Calculated properties

Crystal	Space group	Functional	Result
CaGa2H2	P-3m1	r2SCAN	density 4.220 g/cm³; lattice constant a 4.267 Å; lattice constant c 4.530 Å; mean distance from the Ca site to its 6 nearest neighbours 2.497 Å
MgSnSe₂	P4/nmm, No. 129	rVV10	volume 29 Å³ per atom
Cd2GaTaAs4	Pmm2	PET-OMat-S (machine-learned potential)	volume 27 Å³ per atom
WGe₂	I4/mmm, No. 139	PBE	density of states within about 0.2 eV of the Fermi level 0.297 states/eV per atom; mean Fermi velocity 4.593 10⁵ m/s